crystal, case, method, remark, result
amorphous Si₃N₄ surface with 4.3 NH₂ nm⁻² and 4.3 NH nm⁻², "reaction [C7H5O2]* + Ru(tmm)(CO)3 → [C7H5O2]Ru(tmm)(CO)2* + CO (Ru(tmm)(CO)3 = tricarbonyl(trimethylenemethane)ruthenium) at a full inhibitor layer of benzoic acid (bound by PhCOOH + NH2* → C7H5O2* + NH3; 4.3 per nm²), less one molecule per cell,, 1.16 nm² cell, gas at 10 Pa", transition-state theory on r²SCAN+rVV10, not checked against measurements; its edge-sharing tetrahedra may be unusually reactive; one patch of a glass that a learned potential made; the slab has a lower form; with estimated vibrations, "Arrhenius activation energy for reaction from the adsorbed state (250 °C) 1.90 eV; log10 of the frequency factor for reaction of the adsorbed molecule in s⁻¹ at 250 °C 13.5; log10 of the first-order rate constant for reaction of the adsorbed species, in s⁻¹, at 250 °C -4.8; log10(k_rev/s⁻¹) at 250 °C 11.2; log10 of the reactive sticking probability at 250 °C -17.9"
a-Al₂O₃ slab with 7.2 surface OH per nm², "reaction O-H* + MoCl5 → O-MoCl4* + HCl at a full inhibitor layer of 1,3-diisopropylimidazol-2-ylidene (bound by IiPr → IiPr*; 0.9 per nm²), 1.11 nm² cell, gas at 10 Pa", transition-state theory on HSE06-D3(BJ)//r²SCAN+rVV10, not checked against measurements; one patch of a glass that a learned potential made; the slab has a lower form; with estimated vibrations, "Arrhenius activation energy for reaction from the adsorbed state (400 °C) 0.58 eV; log10 of the first-order rate constant for reaction of the adsorbed species, in s⁻¹, at 400 °C 8.9; log10(k_rev/s⁻¹) at 400 °C 4.7; log10 of the reactive sticking probability at 400 °C 0.0"
bare Ru(0001), "reaction AlMe2(OiPr) → AlMe(OiPr)* + Me* (AlMe2(OiPr) = isopropoxodimethylaluminium) at a full inhibitor layer of (dimethylamino)trimethylsilane (bound by SiMe3(NMe2) → SiC5H14N* + ½ H2; 1.9 per nm²), 1.57 nm² cell, gas at 10 Pa", transition-state theory on r²SCAN+rVV10, "not checked against measurements; from a constrained structure, not a true saddle; the inhibitors move aside, over an unknown barrier; the top may be a constrained point on the way into the layer; with estimated vibrations", "Arrhenius activation energy for reaction from the adsorbed state (250 °C) 1.20 eV; log10 of the frequency factor for reaction of the adsorbed molecule in s⁻¹ at 250 °C 13.1; log10 of the first-order rate constant for reaction of the adsorbed species, in s⁻¹, at 250 °C 1.5; log10(k_rev/s⁻¹) at 250 °C -2.0; base-10 logarithm of the per-site forward rate in s⁻¹ at 250 °C, assuming no reverse reaction -3.2"
clean (111) surface of copper, "reaction Hf(NMe2)4 → C8H23HfN4* + H* (by C-H scission; Hf(NMe2)4 = tetrakis(dimethylamido)hafnium) at a full inhibitor layer of CF3COOH (bound by CF3COOH → C2O2F3* + ½ H2; 6.1 per nm²), less one molecule per cell,, 1.48 nm² cell, gas at 10 Pa", transition-state theory on optB88-vdW//r²SCAN+rVV10, not checked against measurements; with estimated vibrations, "Arrhenius activation energy for reaction from the adsorbed state (250 °C) 0.53 eV; log10 of the first-order rate constant for reaction of the adsorbed species, in s⁻¹, at 250 °C 8.0; log10(k_rev/s⁻¹) at 250 °C 3.8; log10 of the reactive sticking probability at 250 °C -2.2"
"bare Si(100), with buckled dimers (p(2×2))", "reaction GeH4 → GeH3* + H*, 1.18 nm² cell, gas at 10 Pa", transition-state theory on r²SCAN+rVV10, this method missed its lab check on sticking probabilities; a lower path may exist, "Arrhenius activation energy for reaction from the adsorbed state (250 °C) 0.33 eV; log10 of the frequency factor for reaction of the adsorbed molecule in s⁻¹ at 250 °C 12.3; log10 of the first-order rate constant for reaction of the adsorbed species, in s⁻¹, at 250 °C 9.2; log10(k_rev/s⁻¹) at 250 °C -8.5; log10 of the reactive sticking probability at 250 °C -1.9"
amorphous SiO2 with 4.1 OH per nm², "reaction O-H* + HfCp2Cl2 → O-Hf(C5H5)2Cl* + HCl (HfCp2Cl2 = dichlorobis(cyclopentadienyl)hafnium) at a full inhibitor layer of bis(dimethylamino)dimethylsilane (bound by SiMe2(NMe2)2 + H* → SiC4H12N* + C2H7N; 2.1 per nm²), less one molecule per cell,, 1.45 nm² cell, gas at 10 Pa", transition-state theory on r²SCAN+rVV10, not checked against measurements; one patch of a glass that a learned potential made; the reference layer relaxed to a lower form; the slab has a lower form; with estimated vibrations, "Arrhenius activation energy for reaction from the adsorbed state (250 °C) 1.16 eV; log10 of the frequency factor for reaction of the adsorbed molecule in s⁻¹ at 250 °C 11.7; log10 of the first-order rate constant for reaction of the adsorbed species, in s⁻¹, at 250 °C 0.6; log10(k_rev/s⁻¹) at 250 °C 8.0; log10 of the reactive sticking probability at 250 °C -9.8"
clean (0001) surface of cobalt, "reaction EtOH → OEt* + H* (by O-H scission; EtOH = ethanol), 0.84 nm² cell, gas at 10 Pa", transition-state theory on rev-vdW-DF2//r²SCAN+rVV10, this method missed its lab check on sticking probabilities; with estimated vibrations, "Arrhenius activation energy for reaction from the adsorbed state (250 °C) 0.61 eV; log10 of the first-order rate constant for reaction of the adsorbed species, in s⁻¹, at 250 °C 6.9; log10(k_rev/s⁻¹) at 250 °C 0.6; log10 of the reactive sticking probability at 250 °C -4.1"
clean TiN(100) surface, "reaction MoO2Cl2 → MoO2Cl* + Cl* at a full inhibitor layer of HCOOH (bound by HCOOH → CHO2* + ½ H2; 5.6 per nm²), less one molecule per cell,, 1.78 nm² cell, gas at 10 Pa", transition-state theory on r²SCAN+rVV10, "not checked against measurements; from a constrained structure, not a true saddle; with estimated vibrations", "Arrhenius activation energy for reaction from the adsorbed state (400 °C) 0.24 eV; log10 of the frequency factor for reaction of the adsorbed molecule in s⁻¹ at 400 °C 13.2; log10 of the first-order rate constant for reaction of the adsorbed species, in s⁻¹, at 400 °C 11.5; log10(k_rev/s⁻¹) at 400 °C 12.1; base-10 logarithm of the per-site forward rate in s⁻¹ at 400 °C, assuming no reverse reaction 4.2"
clean (110) surface of molybdenum, "reaction [C5H7O2]* + Mo(PhEt)2 → [C5H7O2]Mo(PhEt)* + PhEt (Mo(PhEt)2 = bis(ethylbenzene)molybdenum) at a full inhibitor layer of acetylacetone (enol) (bound by Hacac → C5H7O2* + ½ H2; 3.3 per nm²), 1.54 nm² cell, gas at 10 Pa", transition-state theory on r²SCAN+rVV10, "not checked against measurements; from a constrained structure, not a true saddle; the true top may be higher; with estimated vibrations", "Arrhenius activation energy for reaction from the adsorbed state (250 °C) 1.39 eV; log10 of the frequency factor for reaction of the adsorbed molecule in s⁻¹ at 250 °C 12.5; log10 of the first-order rate constant for reaction of the adsorbed species, in s⁻¹, at 250 °C -0.9; log10 of the reactive sticking probability at 250 °C -18.2"
clean (110) surface of tungsten, "reaction Hf(NMe2)4 → C8H23HfN4* + H* (by C-H scission; Hf(NMe2)4 = tetrakis(dimethylamido)hafnium) at a full inhibitor layer of 1,3-diisopropylimidazol-2-ylidene (bound by IiPr → C9H15N2* + ½ H2; 1.3 per nm²), less one molecule per cell,, 1.48 nm² cell, gas at 10 Pa", transition-state theory on rev-vdW-DF2//r²SCAN+rVV10, not checked against measurements; an unconfirmed saddle; its electronic state is in doubt; with estimated vibrations, "Arrhenius activation energy for reaction from the adsorbed state (250 °C) 0.33 eV; log10 of the first-order rate constant for reaction of the adsorbed species, in s⁻¹, at 250 °C 9.9; log10(k_rev/s⁻¹) at 250 °C 2.2; log10 of the reactive sticking probability at 250 °C 0.0"
a-MoO₃ with 4.1 OH/nm² (Mo native oxide model), "reaction O-H* + HfCl4 → O-HfCl3* + HCl at a full inhibitor layer of aniline (bound by aniline + OH* → C6H6N* + H2O; 2.7 per nm²), less one molecule per cell,, 1.46 nm² cell, gas at 10 Pa", transition-state theory on rev-vdW-DF2//r²SCAN+rVV10, "not checked against measurements; from a constrained structure, not a true saddle; one patch of a glass that a learned potential made; with estimated vibrations", "Arrhenius activation energy for reaction from the adsorbed state (250 °C) 0.49 eV; log10 of the first-order rate constant for reaction of the adsorbed species, in s⁻¹, at 250 °C 8.4; log10 of the reactive sticking probability at 250 °C 0.0"
a-Si₂N₂O with mixed termination (1.7 NH₂ + 3.4 OH + 3.4 NH per nm²), "reaction O-H* + SiHCl3 → O-SiHCl2* + HCl, 1.18 nm² cell, gas at 10 Pa", transition-state theory on HSE06-D3(BJ)//r²SCAN+rVV10, r2SCAN+rVV10 missed its lab check on sticking probabilities; includes a surface proton's move; its edge-sharing tetrahedra may be unusually reactive; one patch of a glass that a learned potential made; the slab has a lower form, "Arrhenius activation energy for reaction from the adsorbed state (250 °C) 0.23 eV; log10 of the first-order rate constant for reaction of the adsorbed species, in s⁻¹, at 250 °C 10.2"
a-Ta₂O₅ slab with 4.7 surface OH per nm², "reaction O-H* + Ru(tmm)(CO)3 → O-Ru(CO)3(tmm·H)* (Ru(tmm)(CO)3 = tricarbonyl(trimethylenemethane)ruthenium) at a full inhibitor layer of bis(dimethylamino)dimethylsilane (bound by SiMe2(NMe2)2 + H* → SiC4H12N* + C2H7N; 3.1 per nm²), less one molecule per cell,, 1.27 nm² cell, gas at 10 Pa", transition-state theory on r²SCAN+rVV10, "not checked against measurements; from a constrained structure, not a true saddle; one patch of a glass that a learned potential made; the slab has a lower form; with estimated vibrations", "Arrhenius activation energy for reaction from the adsorbed state (250 °C) 1.10 eV; log10 of the frequency factor for reaction of the adsorbed molecule in s⁻¹ at 250 °C 12.9; log10 of the first-order rate constant for reaction of the adsorbed species, in s⁻¹, at 250 °C 2.3; log10(k_rev/s⁻¹) at 250 °C 4.3; base-10 logarithm of the per-site forward rate in s⁻¹ at 250 °C, assuming no reverse reaction -7.0"
a-HfO₂ slab with 6.7 surface OH per nm², "reaction O-H* + HfCl4 → O-HfCl3* + HCl at a full inhibitor layer of butanethiol (bound by BuSH + OH* → C4H9S* + H2O; 3.3 per nm²), 1.19 nm² cell, gas at 10 Pa", transition-state theory on ωB97M-V//r²SCAN+rVV10, "not checked against measurements; from a constrained structure, not a true saddle; one patch of a glass that a learned potential made; with estimated vibrations", "Arrhenius activation energy for reaction from the adsorbed state (250 °C) 0.83 eV; log10 of the first-order rate constant for reaction of the adsorbed species, in s⁻¹, at 250 °C 5.2; log10 of the reactive sticking probability at 250 °C 0.0"
"Cu native-oxide surrogate, Cu₂O(100) with 5.6 bridging OH per square nanometer", "reaction O-H* + MoCp2H2 → O-MoH2(C5H5)* + CpH (with that O pulled off the surface; MoCp2H2 = bis(cyclopentadienyl)dihydridomolybdenum), 1.43 nm² cell, gas at 10 Pa", transition-state theory on HSE06-D3(BJ)//r²SCAN+rVV10, r2SCAN+rVV10 missed its lab check on sticking probabilities; its electronic state is in doubt; with estimated vibrations, "Arrhenius activation energy for reaction from the adsorbed state (250 °C) 2.18 eV; log10 of the first-order rate constant for reaction of the adsorbed species, in s⁻¹, at 250 °C -8.9; log10 of the reactive sticking probability at 250 °C -15.7"
amorphous TiO2 with 4.1 OH per nm², "reaction O-H* + HfCl4 → O-HfCl3* + HCl at a full inhibitor layer of acetylacetone (enol) (bound by Hacac + OH* → C5H7O2* + H2O; 2.0 per nm²), 1.46 nm² cell, gas at 10 Pa", transition-state theory on ωB97M-V//r²SCAN+rVV10, not checked against measurements; one patch of a glass that a learned potential made; with estimated vibrations, "Arrhenius activation energy for reaction from the adsorbed state (250 °C) 0.86 eV; log10 of the first-order rate constant for reaction of the adsorbed species, in s⁻¹, at 250 °C 4.8; log10(k_rev/s⁻¹) at 250 °C 8.5; Arrhenius activation energy for desorption of the gaseous product at 250 °C 0.38 eV; common logarithm of k_des in s⁻¹ for the volatile product at 250 °C 12.1; log10 of the reactive sticking probability at 250 °C 0.0"